Q: What does r2SCAN give for HfNbN₂ (C2)?
A: The ΔE_f is -1.62 eV atom⁻¹.

Task: estimate the PBE result for GeInSb₃Te₇ (P3m1) (remark: doubtful: it includes the strain energy of another functional's geometry).
Answer: ΔE_f -0.14 eV atom⁻¹

Task: estimate the r2SCAN result for platinum disulphide (PtS₂) (Pa-3) (remark: doubtful: it includes the strain energy of another functional's geometry).
Answer: ΔE_f -0.17 eV atom⁻¹
In experiments on PtS2 (P-3m1), the formation enthalpy is -108.8 kJ/mol.

Task: estimate the PBE+D3 result for Cu₂AlGaO₄ (P312) (remark: doubtful: it includes the strain energy of another functional's geometry).
Answer: ΔE_f -1.73 eV atom⁻¹

Q: What does WC give for Ba3ZrSn2O9 (P4/mmm) (remark: doubtful: it includes the strain energy of another functional's geometry)?
A: The ΔE_f is -2.74 eV atom⁻¹.

Task: estimate the AM05 result for Co2RuPtSi8 (Pmm2) (remark: doubtful: it includes the strain energy of another functional's geometry).
Answer: ΔE_f -0.52 eV atom⁻¹

Q: What does PET-OMAD-S (machine-learned potential) give for HfSiC₂ (P6₃mc)?
A: The ΔE_f is 0.01 eV atom⁻¹.

Task: estimate the SevenNet-0 (machine-learned potential) result for In4PAsSb2 (Ama2).
Answer: ΔE_f -0.15 eV atom⁻¹